Computed values

r²SCAN shifted to the HSE06 gap predicts that 10H-SZn has a direct absorption onset at α = 1 μm⁻¹ of 3.41 eV, a calculated energy difference ΔE (absorption onset minus band gap) of 0.03 eV, a direct absorption onset at α = 10 μm⁻¹ of 4.60 eV, a direct-transition absorption coefficient α(589 nm) of 0.00 per μm and a η_max of an ideal 0.5 μm thick solar cell (direct transitions only) of 1.6 %.

r²SCAN shifted to the HSE06 gap gives Ba3O9Sc2Te (space group No. 186) a direct absorption onset at α = 1 μm⁻¹ of 5.55 eV, a calculated energy difference ΔE (absorption onset minus band gap) of 0.58 eV, a direct absorption onset at α = 10 μm⁻¹ of 5.95 eV, a direct-transition absorption coefficient α(589 nm) of 0.00 per μm and a η_max of an ideal 0.5 μm thick solar cell (direct transitions only) of 0.0 %.

r²SCAN shifted to the HSE06 gap gives K2O9Te4 (space group No. 14) a direct absorption onset at α = 1 μm⁻¹ of 4.43 eV, a calculated energy difference ΔE (absorption onset minus band gap) of 0.23 eV, a direct absorption onset at α = 10 μm⁻¹ of 4.75 eV, a direct-transition absorption coefficient α(589 nm) of 0.00 per μm and a η_max of an ideal 0.5 μm thick solar cell (direct transitions only) of 0.0 %.

r²SCAN shifted to the HSE06 gap gives BaBr2O6 (space group No. 15) a direct absorption onset at α = 1 μm⁻¹ of 6.02 eV, a calculated energy difference ΔE (absorption onset minus band gap) of 0.03 eV, a direct absorption onset at α = 10 μm⁻¹ of 6.09 eV, a direct-transition absorption coefficient α(589 nm) of 0.00 per μm and a η_max of an ideal 0.5 μm thick solar cell (direct transitions only) of 0.0 %.

r²SCAN shifted to the HSE06 gap predicts that CuTi2O5 (space group C2/c) has a direct absorption onset at α = 1 μm⁻¹ of 3.56 eV, a calculated energy difference ΔE (absorption onset minus band gap) of 0.08 eV, a direct absorption onset at α = 10 μm⁻¹ of 4.09 eV, a direct-transition absorption coefficient α(589 nm) of 0.00 per μm and a η_max of an ideal 0.5 μm thick solar cell (direct transitions only) of 1.0 %.

r²SCAN+U shifted to the HSE06 gap gives CrO5P (space group No. 9) a direct absorption onset at α = 1 μm⁻¹ of 3.53 eV, a calculated energy difference ΔE (absorption onset minus band gap) of 0.08 eV, a direct absorption onset at α = 10 μm⁻¹ of 4.09 eV, a direct-transition absorption coefficient α(589 nm) of 0.00 per μm and a η_max of an ideal 0.5 μm thick solar cell (direct transitions only) of 1.1 %.

r²SCAN shifted to the HSE06 gap predicts that ordered SrZr0.2Ti0.8O3 (space group No. 123) has a direct absorption onset at α = 1 μm⁻¹ of 3.82 eV, a calculated energy difference ΔE (absorption onset minus band gap) of 0.51 eV, a direct absorption onset at α = 10 μm⁻¹ of 4.17 eV, a direct-transition absorption coefficient α(589 nm) of 0.00 per μm and a η_max of an ideal 0.5 μm thick solar cell (direct transitions only) of 0.2 %.

r²SCAN shifted to the HSE06 gap predicts that CCaO3 (space group No. 150) has a direct absorption onset at α = 1 μm⁻¹ of 7.56 eV, a calculated energy difference ΔE (absorption onset minus band gap) of 0.52 eV, a direct absorption onset at α = 10 μm⁻¹ of 7.67 eV, a direct-transition absorption coefficient α(589 nm) of 0.00 per μm and a η_max of an ideal 0.5 μm thick solar cell (direct transitions only) of 0.0 %.

r²SCAN shifted to the HSE06 gap gives FeGa2S4 (space group I-42m) a direct absorption onset at α = 1 μm⁻¹ of 2.99 eV, a calculated energy difference ΔE (absorption onset minus band gap) of 0.25 eV, a direct absorption onset at α = 10 μm⁻¹ of 3.51 eV, a direct-transition absorption coefficient α(589 nm) of 0.00 per μm and a η_max of an ideal 0.5 μm thick solar cell (direct transitions only) of 3.9 %.

r²SCAN shifted to the HSE06 gap predicts that O12Ti3Y4 (space group No. 2) has a direct absorption onset at α = 1 μm⁻¹ of 4.71 eV, a calculated energy difference ΔE (absorption onset minus band gap) of 0.24 eV, a direct absorption onset at α = 10 μm⁻¹ of 5.29 eV, a direct-transition absorption coefficient α(589 nm) of 0.00 per μm and a η_max of an ideal 0.5 μm thick solar cell (direct transitions only) of 0.0 %.

r²SCAN shifted to the HSE06 gap gives CsO3SnTl (space group No. 15) a direct absorption onset at α = 1 μm⁻¹ of 3.40 eV, a calculated energy difference ΔE (absorption onset minus band gap) of 0.26 eV, a direct absorption onset at α = 10 μm⁻¹ of 4.03 eV, a direct-transition absorption coefficient α(589 nm) of 0.00 per μm and a η_max of an ideal 0.5 μm thick solar cell (direct transitions only) of 1.6 %.

r²SCAN+rVV10 shifted to the HSE06 gap gives F5NbO2 (space group No. 44) a direct absorption onset at α = 1 μm⁻¹ of 4.62 eV, a calculated energy difference ΔE (absorption onset minus band gap) of 0.33 eV, a direct absorption onset at α = 10 μm⁻¹ of 7.66 eV, a direct-transition absorption coefficient α(589 nm) of 0.00 per μm and a η_max of an ideal 0.5 μm thick solar cell (direct transitions only) of 0.0 %.